At the LDA level, Ni2 Ta3 (space group I4/mmm, tetragonal) (remark: doubtful: it includes the strain energy of another functional's geometry) shows a ΔHf of -0.17 eV per atom. At the MACE-MPA-0 (machine-learned potential) level, B1 Hf1 Zr1 (space group P2/c, monoclinic) (2:2 superlattice) shows a G_Hill of 63.35 GPa, a VRH-averaged elastic modulus E of 163.7 GPa, a VRH Poisson's ratio of 0.292, a longitudinal wave speed cL in a polycrystal of 4.802 km/s, a vt (polycrystal) of 2.604 km/s and a Debye temperature derived from elastic moduli of 339.0 K.